Calculated properties

ordered Mg0.25Zn0.75O [No. 6], 6 GPa by DFT (PBE) => lattice parameter a 5.185 angstrom, cell length b 3.254 angstrom, lattice constant c 5.604 angstrom, ρ_calc 4.996 g cm⁻³, average nearest-neighbor distance 1.965 angstrom, shortest O–X distance (X in the first shell) 1.951 angstrom
CuCr5Ge3 [No. 193] by DFT (PBE) => lattice parameter a 7.407 angstrom, lattice constant c 4.990 angstrom
AlScLa2O6 [No. 123], 10 GPa by DFT (PBE) => lattice parameter a 3.903 angstrom, lattice constant c 7.681 angstrom, ρ_calc 6.324 g cm⁻³, average nearest-neighbor distance 2.057 angstrom, shortest Al–X distance (X in the first shell) 1.806 angstrom, d_max from Al to its first coordination shell 1.952 angstrom
ordered LiTa0.5Nb0.5O3 [No. 146], +2.25% equibiaxial strain in (0001) by DFT (PBE) => lattice parameter a 5.305 angstrom, lattice constant c 13.80 angstrom, ρ_calc 5.684 g cm⁻³, average nearest-neighbor distance 1.960 angstrom, shortest O–X distance (X in the first shell) 1.905 angstrom, d_max from O to its first coordination shell 2.324 angstrom
GeSiO4 [Cmmm], +1% biaxial strain in the (100) plane by DFT (PBE) => lattice parameter a 6.105 angstrom, cell length b 6.264 angstrom, lattice constant c 2.829 angstrom, ρ_calc 5.057 g cm⁻³, average nearest-neighbor distance 1.830 angstrom, shortest O–X distance (X in the first shell) 1.816 angstrom
TaTiS2Te2, freestanding sheet by DFT (PBEsol) => lattice parameter a 3.446 angstrom, cell length b 6.041 angstrom, average nearest-neighbor distance 2.537 angstrom, out-of-plane distance between the outermost atoms 3.788 angstrom, shortest Ta–X distance (X in the first shell) 2.450 angstrom, d_max from Ta to its first coordination shell 2.450 angstrom
ordered WS1.25Se0.75 [No. 8], -0.5% strain applied along the [001] axis by PBE+D3(BJ) => lattice parameter a 25.42 angstrom, cell length b 3.203 angstrom, lattice constant c 5.511 angstrom, ρ_calc 8.586 g cm⁻³, average nearest-neighbor distance 2.437 angstrom, shortest W–X distance (X in the first shell) 2.395 angstrom
Nb3Ti2HfN6 [No. 12], +2% strain applied along the [001] axis by DFT (PBEsol) => lattice parameter a 13.39 angstrom, cell length b 3.034 angstrom, lattice constant c 6.302 angstrom, ρ_calc 8.500 g cm⁻³, average nearest-neighbor distance 2.131 angstrom, shortest Nb–X distance (X in the first shell) 2.143 angstrom
1T-IrTe2, +1.5% equibiaxial strain in (11-20) by r²SCAN+D3(BJ) => lattice parameter a 3.971 angstrom, lattice constant c 5.490 angstrom, ρ_calc 10.05 g cm⁻³, average nearest-neighbor distance 2.657 angstrom, shortest Te–X distance (X in the first shell) 2.657 angstrom, d_max from Te to its first coordination shell 2.658 angstrom; vs experiment: unstrained IrTe2 (CdI2 type, P-3m1): a = 3.93 Å; unstrained IrTe2 (P-3m1): density 10.3 g/cm³ (X-ray density)
MgNiTi2O6 [R3], at 2.5 GPa by DFT (PBEsol) => lattice parameter a 5.001 angstrom, lattice constant c 13.67 angstrom, ρ_calc 4.623 g cm⁻³, average nearest-neighbor distance 1.895 angstrom, shortest Ti–X distance (X in the first shell) 1.862 angstrom, d_max from Ti to its first coordination shell 2.089 angstrom
TaK2SbO6 [No. 123], +3% strain applied along the [110] axis by DFT (r2SCAN) => lattice parameter a 4.025 angstrom, lattice constant c 7.909 angstrom, ρ_calc 6.185 g cm⁻³, average nearest-neighbor distance 2.153 angstrom, shortest O–X distance (X in the first shell) 1.972 angstrom, d_max from O to its first coordination shell 2.013 angstrom
ZrHfSO [No. 156] by DFT (PBEsol) => lattice parameter a 3.178 angstrom, lattice constant c 6.541 angstrom, ρ_calc 9.223 g cm⁻³, average nearest-neighbor distance 2.412 angstrom
TiSiN2O [No. 9], +2.4% equibiaxial strain in (001) by DFT (PBEsol) => lattice parameter a 9.772 angstrom, cell length b 5.946 angstrom, lattice constant c 4.973 angstrom, ρ_calc 2.758 g cm⁻³, average nearest-neighbor distance 1.723 angstrom, shortest Si–X distance (X in the first shell) 1.648 angstrom
Zr2PbBaO6 [No. 25] by DFT (r2SCAN) => lattice parameter a 4.189 angstrom, cell length b 8.370 angstrom, lattice constant c 4.222 angstrom, ρ_calc 6.989 g cm⁻³, average nearest-neighbor distance 2.191 angstrom, shortest Ba–X distance (X in the first shell) 2.886 angstrom
La3Si2 [No. 127], 2 GPa by DFT-LDA => lattice parameter a 7.704 angstrom, lattice constant c 4.283 angstrom, ρ_calc 6.179 g cm⁻³, average nearest-neighbor distance 2.828 angstrom, shortest La–X distance (X in the first shell) 3.121 angstrom, d_max from La to its first coordination shell 3.159 angstrom; vs experiment: La3Si2 (P4/mbm) at ambient pressure: a = 7.87, c = 4.5 Å, density 5.633 g/cm³ (X-ray)
ordered CuAlSe1.5Te0.5 [No. 5] by DFT (PBE) => lattice parameter a 12.71 angstrom, cell length b 5.762 angstrom, lattice constant c 5.769 angstrom, ρ_calc 4.786 g cm⁻³, average nearest-neighbor distance 2.458 angstrom, β (conventional cell) 116.3 deg
SnF2Br2 [No. 65], -1.2% equibiaxial strain in (010) by r²SCAN+D3(BJ) => lattice parameter a 4.128 angstrom, cell length b 15.87 angstrom, lattice constant c 4.125 angstrom, ρ_calc 3.892 g cm⁻³, average nearest-neighbor distance 2.215 angstrom, shortest Sn–X distance (X in the first shell) 2.062 angstrom
Al3PAs2 [No. 44], 3 GPa by DFT (PBE) => lattice parameter a 3.954 angstrom, cell length b 11.85 angstrom, lattice constant c 5.583 angstrom, ρ_calc 3.323 g cm⁻³, average nearest-neighbor distance 2.391 angstrom, shortest P–X distance (X in the first shell) 2.362 angstrom
SnWSe4 [P2/m] by rev-vdW-DF2 => lattice parameter a 5.798 angstrom, cell length b 3.587 angstrom, lattice constant c 6.929 angstrom, ρ_calc 7.137 g cm⁻³, average nearest-neighbor distance 2.580 angstrom, β (conventional cell) 93.12 deg
CrSi2 [P6422] by DFT (PBE) => lattice parameter a 4.413 angstrom, lattice constant c 6.372 angstrom, ρ_calc 5.014 g cm⁻³, average nearest-neighbor distance 2.476 angstrom, shortest Cr–X distance (X in the first shell) 2.478 angstrom, d_max from Cr to its first coordination shell 2.552 angstrom; vs experiment: a = 4.431, c = 6.364 Å (single crystal, XRD), density 4910 kg/m³ (C40)
GeS2, freestanding sheet by DFT (PBE) => lattice parameter a 3.511 angstrom, average nearest-neighbor distance 2.263 angstrom, out-of-plane distance between the outermost atoms 2.857 angstrom, shortest S–X distance (X in the first shell) 2.263 angstrom, d_max from S to its first coordination shell 2.263 angstrom
Si6C5Ge [Cm], +2.4% biaxial strain in the (001) plane by DFT (PBE) => lattice parameter a 14.57 angstrom, cell length b 3.248 angstrom, lattice constant c 6.484 angstrom, ρ_calc 3.352 g cm⁻³, average nearest-neighbor distance 1.959 angstrom, shortest Ge–X distance (X in the first shell) 2.249 angstrom
RuZrHf2N4 [No. 47], +0.8% equibiaxial strain in (001) by DFT (r2SCAN) => lattice parameter a 3.238 angstrom, cell length b 4.572 angstrom, lattice constant c 6.154 angstrom, ρ_calc 11.03 g cm⁻³, average nearest-neighbor distance 2.219 angstrom, shortest Zr–X distance (X in the first shell) 2.252 angstrom
TaSiC2 [No. 186], 9 GPa by DFT (PBE) => lattice parameter a 3.166 angstrom, lattice constant c 10.98 angstrom, ρ_calc 8.122 g cm⁻³, average nearest-neighbor distance 1.940 angstrom, shortest C–X distance (X in the first shell) 1.907 angstrom, d_max from C to its first coordination shell 2.144 angstrom